DFT results

r²SCAN+rVV10 run on rhombohedral LiSnTe2(10-14) surface [R-3m, #166] finished: workfunction = 4.80 eV